At the DFT (PBEsol) level, RbTlInNbTe$_4$ in I222, no. 23 (keeping the CsTlInNbTe$_4$ lattice) shows a lowest zone-center optical phonon frequency (negative if imaginary) of 17.97 cm⁻¹.